P21/c HfO2 with 12.5% of the cations replaced by Ti, in-plane lattice fixed to the polar phase's (111) plane at -2% biaxial strain, most stable orientation of this phase, one Hf28Ti4O64 special quasirandom structure | DFT (LDA) (remark: not checked against measurements; the monoclinic phase is strongly distorted) | total energy difference with respect to the Pca2_1 ferroelectric film: 6.2 meV per formula unit
polar orthorhombic (Pca21) Hf0.5Zr0.5O2 with Sr on 6.25% of the cation sites and compensating vacancies on 3.12% of the O sites, clamped to the polar phase's (111) plane at 0% biaxial strain, in its own lowest orientation, one quasi-random Hf15Zr15Sr2O62 cell | DFT-r2SCAN (remark: not checked against measurements) | total energy difference with respect to the Pca2_1 ferroelectric film: 0.0 meV per formula unit
Hf0.5Zr0.5O2 in the polar orthorhombic Pca2_1 phase, in-plane lattice fixed to the polar phase's (011) plane at 0% biaxial strain, most stable orientation of this phase, one Hf16Zr16O64 special quasirandom structure | DFT-r2SCAN (remark: not checked against measurements) | total energy difference with respect to the Pca2_1 ferroelectric film: 0.0 meV per formula unit
polar orthorhombic (Pca21) Hf0.5Zr0.5O2 with Zn on 3.12% of the cation sites and compensating vacancies on 1.56% of the O sites, in-plane lattice fixed to the polar phase's (111) plane at +2% biaxial strain, most stable orientation of this phase, one Zr16Hf15ZnO63 special quasirandom structure | DFT-r2SCAN (remark: not checked against measurements) | total energy difference with respect to the Pca2_1 ferroelectric film: 0.0 meV per formula unit